At the DD-PBE0 on HSE06 geometries level, the Ca–Si complex (CaZr–SiZr) in m-ZrO2 (charge -1, spin 1/2, about C1 symmetry, nucleus: Zr with 7 O at 2.07 to 2.28 Å, 2.18 Å from the atom with the most spin) (remark: this charge is never the stable one; the isotropic part is numerically unsure by about 3 MHz; the isotropic part lacks core polarization) shows a ⁹¹Zr isotropic hyperfine coupling constant of 4.22 MHz.

According to HSE06, an Ag dopant on a Hf site (AgHf) in HfZrO4 (space group #7) (polar orthorhombic phase, Hf and Zr in alternate (001) planes, charge 0, spin 1/2, about C1 symmetry, nucleus: Hf with 7 O at 2.09 to 2.25 Å, 3.79 Å from the atom with the most spin) (remark: hardly checked against measurements for such a metal; the isotropic part lacks core polarization) has a ¹⁷⁷Hf A-tensor eigenvalue of smallest magnitude of -6.55 MHz, a ¹⁷⁷Hf principal hyperfine coupling constant (middle by magnitude) of -8.93 MHz and a principal component of A(¹⁷⁷Hf) with the largest absolute value of -9.35 MHz.

According to r2SCAN+rVV10 on rev-vdW-DF2 geometries, an ordered monolayer of the thiol C8H18S (R-SH → RS* + ½ H2, R = octyl) on clean RuAl(110) surface (surface density 3.19 molecules per nm², 2 in each cell) (remark: this kind of calculation missed its lab check; r2SCAN+rVV10's magnetism here may be an artefact; such changes were mostly too negative) has a work function change upon coating of -1.07 eV.

According to r²SCAN, an In atom (bonded to 6 O; 3.63 Å from the defect) at an O vacancy with one H 2.5 Å away (charge -1; as H on metal; the missing O was bonded to 3 In; the metals nearest to the vacant site are In at 1.7 Å, In at 2.0 Å, In at 2.5 Å, In at 3.3 Å and In at 4.0 Å) in In2O3 in the amorphous phase (remark: not checked against measurements; a learned potential made the glass; it may ionize in a larger cell; metals trap two of the electrons, and in HSE06 such forms are almost never as stable as charge +1; without the cell's charged background, about 0.2 eV higher per unit of positive charge; with the core hole its sign may differ) has an initial-state ΔBE(In 1s) vs. the In mean in the defect-free film of -0.33 eV and an In 1s binding energy shift without final-state effects, relative to the same atom in the absence of the defect of -0.14 eV.

According to r²SCAN, the P–vacancy complex (PIn–VIn) in zinc-blende InP (space group #216) (charge -1, atom: P with 3 In at 2.52 to 2.53 Å, 2.2 Å from the defect) has a P Bader charge q (ground state) of -0.68 e and a Bader charge difference Δq of P (defective minus pristine crystal) of 0.14 e.

According to RPBE//rev-vdW-DF2, the decomposition CH2NH2* → CH2* + NH2* on θ-CuAl2(101) with Al/Cu termination (remark: not checked against measurements) has a reaction energy with each species adsorbed separately of -0.42 eV.

According to TASK on r2SCAN geometries, substitutionally Se-doped InAlP2 (P-4m2, 1.56% of P sites, 3.4×10²⁰ cm⁻³) (periodically doped ordered alloy, neutral impurities, r2SCAN cell parameters from before doping, excluding SOC) (remark: not checked against measurements) has an EF relative to the CB edge (undoped host, rigid bands, equal number of added electrons) of 0.064 eV and a D(EF) for rigid bands of the pure host at matched electron density of 2.7e+21 per eV per cm³.

According to RPBE, Ag diffusion along the [1-100] symmetric tilt boundary with a (11-21) boundary plane in hcp Ru (remark: the same calculation in r2SCAN missed its lab check) has a ΔE_sub of Ag relative to the most stable Ag state there of 0.00 eV and an energy of the Ag_Ru–v_Ru pair above the most favourable Ag configuration there of 1.39 eV.

At the r2SCAN on HSE06 geometries level, a vanadium dopant on a Hf site in m-HfO2 (charge 0, spin 1/2, about C1 symmetry, nucleus: O with 3 Hf at 2.14 to 2.25 Å and 1 V at 2.18 Å, 2.18 Å from the atom with the most spin) shows a ¹⁷O NQCC of -1.81 MHz and a Voronoi spin population of the atom of 0.004 electrons.

At the r2SCAN with HSE06 band edges level, a Fe dopant on a Li site (FeLi) in LiNbO3-type LiTaO3 (remark: less sure for a partly filled d or f shell; the host's gap is unsure; this method missed its lab check) shows a (0/-) CTL above the VBM of 5.04 eV and a (0/-) CTL below the CBM of 0.39 eV.

According to r2SCAN+rVV10, the reaction Ge-Se + CH3OH → Ge-OCH3 + H-Se of one molecule with one Ge-Se bond in GeSe glass (at one 2.41 Å bond picked for a low transition state and for a low product, with the attacked Ge bonded to 1 Se and 3 Ge, and the leaving Se to 2 Ge at an angle of 113° to the bond) (remark: not checked against measurements; a learned potential made the glass) has a pre-reactive complex energy relative to the separated reactants (free molecule and empty glass) of -0.77 eV.

According to r²SCAN, an O atom (bonded to 3 In and 1 Ga; 3.41 Å from the defect) at interstitial H (charge -1; as H on metal; nearest metals In at 1.8 Å, In at 1.9 Å, Zn at 2.7 Å, Zn at 3.0 Å and In at 3.2 Å) in non-crystalline In–Ga–Zn oxide with [In]:[Ga]:[Zn] = 2:1:1 (remark: not checked against measurements; a learned potential made the glass; usually not the lowest form at this charge; without the cell's charged background, about 0.2 eV higher per unit of positive charge; with the core hole its sign may differ) has an initial-state ΔBE(O 1s) vs. the O mean in the defect-free film of 0.36 eV and an O 1s binding energy shift without final-state effects, relative to the same atom in the absence of the defect of 0.16 eV.

According to rev-vdW-DF2, a single Pd-for-Si substitution 5.0 Å under the mixed Ni–Si termination of NiSi(010) (lattice parameters b < a < c) (remark: this method missed its lab check on pure metals) has a substitution energy of Pd for Si relative to bulk Pd and bulk Si of 1.45 eV.

According to r2SCAN+rVV10, a loss peak (mostly the Si-H stretch of SiH bonded to three Si) in the infrared difference spectrum (after less before, reacting groups only, field normal to the surface, 20 cm-1 line width) of the step Si-H* + SiPh(OMe)3 → Si-SiPh(OMe)2* + MeOH on H-saturated Si(100)-2×1 (two H per dimer, one on each Si) (cell covering 1.2 square nanometres) (remark: not checked against measurements; the product may have lower forms) has an integrated IR intensity of a single line as high as the loss peak, per cell of 18 km/mol.

At the r²SCAN level, Li on Ta's site in amorphous Ni50Ta50 (mean over sites) (remark: not checked against measurements; a learned potential made the glass; only 2 sites gave a value) shows a site-substitution energy against elemental bulk Li and Ta of 0.63 eV.

According to HSE06, an O vacancy with added NH near the interface of amorphous Al2O3 on amorphous SiO2 (0.6 Å into the amorphous Al2O3 from interface 1) (remark: one site in one model; not checked against measurements) has an Eb (positive if bound) relative to an isolated NH radical at fixed charge +1 of 5.12 eV, an Eb (positive if bound) relative to an isolated NH radical at fixed charge 0 of 5.94 eV, a binding energy with respect to the gas-phase NH radical (positive when bound) for a Fermi level in the middle of the amorphous Al2O3 band gap of 5.94 eV and an Eb(NH) (free-radical reference, EF = E_CBM of a-Al2O3, positive if bound) of 5.94 eV.

At the RPBE on r2SCAN+rVV10 geometries level, a short-circuited metal-insulator-metal stack (metal: Pt(111), insulator: wurtzite Al0.67Sc0.33N(0001)) (8 cation planes thick, ordered alloy with zigzag chains of the rarer cation, fcc Pt strained to fit the film, single domain, with 1/3 F added for each outermost cation at its top interface, polarized toward the top interface) (remark: the same calculation in HSE06 missed its lab check) shows an n-type Schottky barrier with polarisation pointing away from the interface of 1.53 eV, an electron Schottky barrier height with polarization pointing toward the interface of 0.80 eV, a p-type Schottky barrier with polarisation pointing away from the interface of 1.20 eV and a hole Schottky barrier height with polarization pointing toward the interface of 1.94 eV.

According to r2SCAN on r2SCAN+rVV10 geometries, a Cl atom (bonded to Ta; Cl-Ta 2.43 Å) of intact adsorbed TaCl5 on adsorbate-free Al (111) facet (areal coverage of 0.91 per square nanometer) has a ground-state QTAIM charge of Cl of -0.64 e, a final-state partial charge on Cl from Bader analysis, including the charge of the core hole of -0.05 e and an extra electrons in the adsorbate's Bader volumes with the core hole relative to the ground state (overestimate of charge transfer) of 0.77.

At the LAK on r2SCAN geometries level, an O atom (bonded to 1 In, 2 Ga and 1 Zn; 2.87 Å from the defect) at interstitial H (charge -1; as a hydroxyl; nearest metals Zn at 2.3 Å, Ga at 2.6 Å, In at 2.7 Å, In at 2.7 Å and In at 2.8 Å) in amorphous In-Ga-Zn oxide (In:Ga:Zn = 1:2:1) (remark: such values missed their lab check; a learned potential made the glass; metals trap two of the electrons, and in HSE06 such forms are almost never as stable as charge +1; includes a lasting rearrangement of the glass) shows a ¹⁷O QCC (C_Q) of 2.78 MHz.

At the DD-r2SCAN level, a C dopant on an Al site (CAl) in alpha-Al2O3 (total magnetization (μB): 2 for q = +3, 1 for q = +2) shows a (3+/2+) CTL above the VBM of 1.31 eV and a (3+/2+) CTL below the CBM of 8.84 eV.

According to r2SCAN+rVV10, the reaction Ga* + Hdmae(g) → Ga(dmae)* + H* (on O) (dmae = 2-dimethylaminoethoxide) at a top Ga atom (originally bonded to 3 O) on clean β-Ga2O3(010) surface (simulation cell with a 1.37 nm² cross-section parallel to the surface) (remark: not checked against measurements; the surface is metastable, as it has a lower form) has a ligand uptake energy (negative = exothermic) of -4.24 eV.

According to r2SCAN+rVV10, La- and H-doped o-HfO2 (Pca2₁), La on 3.12% of cation sites and H on 1.56% of anion sites (no applied stress, one SQS realization with cell contents Hf31LaO63H) has a mass density ρ of 10.378 g cm⁻³ and an effective polar phonon wavenumber of 311 cm^-1.

According to r2SCAN ΔSCF, N on C's site next to Sn on C's site in C (space group Fd-3m) (charge +1, atom: Sn with 6 C at 1.87 to 2.57 Å and 1 N at 1.91 Å, part of the defect) (remark: such values missed their lab check, which had only other elements; one k-point can split like atoms by about 0.3 eV) has a Sn 3d core-level binding energy shift relative to substitutional Sn on the C site in charge state 0 of 1.59 eV, an initial-state term of ΔEB(Sn 3d) (reference: Sn on the C site, defect charge 0) of 1.48 eV and a final-state contribution to the Sn 3d core-level shift relative to Sn on the C site in charge state 0 of 0.11 eV.

At the r2SCAN on HSE06 geometries level, the Ga–H complex (Ga_Mg–H_i) in MgO (space group #225) (charge +1, spin 1/2, about C4v symmetry, nucleus: Ga with 1 H at 1.70 Å and 5 O at 1.85 to 2.12 Å, part of the defect, 1.7 Å from the atom with the most spin) (remark: this charge is never the stable one) shows a nuclear quadrupole coupling constant (NQCC) of gallium-69 of -48.9 MHz and a Voronoi spin population of the atom of 0.204 electrons.

At the rev-vdW-DF2 level, atomic I on Si-terminated tetragonal MoSi2(112) with 1.8 C6H6 per nm² preadsorbed (1.65 nm² of surface per periodic cell) (remark: this method missed its lab check on clean surfaces; an adsorbed state may be short-lived; the clean surface's cell may differ in width) shows a shift in adsorption energy vs. the clean surface (positive if weaker) of 0.10 eV.

According to RPBE on rescaled rev-vdW-DF2 geometries, outdiffusion of fluorine at the Al3Ti(110) surface with Al termination (F coverage 5.7 nm⁻² (4 per cell), least strongly bound atom, lowest-energy site at depth 2.15–5 Å → lowest-energy subsurface site at depth ≤ 2.15 Å, others stay on the surface) (remark: not checked against measurements; not the effective barrier, as the route passes a lower minimum that would trap the atom) has an energy of the saddle point relative to the starting site, without zero-point energy of 0.06 eV.

At the r2SCAN+rVV10 level, the band of the symmetric Si-C stretch of CH3 bonded to Si (one mode per cell) at the reacting site after the step Hf-O-H* + SiMe3(NMe2) → Hf-O-SiMe3* + HNMe2 (earlier: HfCl4 binds at O-H and loses Cl as HCl, then H2O replaces the grafted group's Cl with OH, releasing HCl (three times)) on α-cristobalite SiO2(101) surface with 4.9 single silanol groups per nm² (cell covering 1.6 square nanometres) (remark: the product may have lower forms) shows an average length of the stretching bonds of 1.865 angstrom and a bond-parallel Cartesian force constant k∥ between the two bonded atoms of 14.8 eV/Å².

At the r²SCAN level, the Sc–vacancy complex (ScSi–VSi) in 4H-SiC (space group #186) (kk configuration on Si sites, total magnetic moment 1 μ_B for q = 0 and 2 μ_B for q = -1) (remark: the same atoms are lower as another defect; the spin is unsure; may be a broken-symmetry spin state; from an extrapolated curve; such barriers missed their lab check, and real ones can be far lower) shows an Eb,p (classical, CC diagram, q = -1 before capture) of 0.10 eV.

At the RPBE//rev-vdW-DF2 level, the reaction Si2H6* → SiH3SiH2* + H* on Co/Si-terminated CoSi(100) precovered with 2.6 acac per nm² (1.56 nm² cell, acac: acetylacetonate) shows a reverse barrier referenced to the products adsorbed separately of 0.50 eV and a transition-state energy referenced to the vapor-phase reactant of 0.33 eV.

According to r2SCAN+rVV10, one H2 molecule in MgAl2O4 glass (most favorable site in one cell, center to nearest glass atom 2.46 Å before insertion, shortest contact after insertion 2.40 Å for H–O, no thermal motion) (remark: a learned potential made the glass) has a harmonic vibrational frequency of the guest's highest mode with the glass atoms frozen of 4280 cm^-1, a guest harm. vib. freq. (2nd highest, glass fixed) of 610 cm^-1, a 3rd highest guest harmonic frequency in the frozen-host approximation of 600 cm^-1, a harmonic wavenumber ν̃ of the 4th highest guest mode in a rigid glass matrix of 520 cm^-1, a harmonic wavenumber ν̃ of the 5th highest guest mode in a rigid glass matrix of 370 cm^-1 and a harmonic wavenumber ν̃ of the 6th highest guest mode in a rigid glass matrix of 360 cm^-1.

According to BEEF-vdW on rev-vdW-DF2 geometries, an ordered monolayer of the thiol C11H25NS (R-SH → RS* + ½ H2, R = 11-aminoundecyl) on bare Pt(111) (4.28 molecules per nm², 2 per cell) (remark: this kind of calculation missed its lab check; such changes were mostly too negative) has a work function change upon coating of -2.32 eV.

At the HSE06 level, the F–Ga complex (FO–GaSn) in rutile SnO2 (ground-state structure at each charge state q) (remark: the supercell may bias an open shell's anisotropy; not checked against measurements) shows a hydrostatic strain-induced shift in formation energy for charge state q = +1 at ΔV/V = -1.5%, with EF at the valence band maximum of -51 meV, a hydrostatic strain-induced shift in formation energy for charge state q = +1 at ΔV/V = +1.5%, with EF at the valence band maximum of 41 meV, an E_form(ε_biax = -2%) − E_form(ε_biax = 0), (001) plane, q = +1, EF = EV of -101 meV, an E_form(ε_biax = +2%) − E_form(ε_biax = 0), (001) plane, q = +1, EF = EV of 31 meV, a ΔE^f (q = +1, EF = Ev, σ ∥ [100], ε = -1%) of -11 meV and a ΔE^f (q = +1, EF = Ev, σ ∥ [100], ε = +1%) of 4 meV.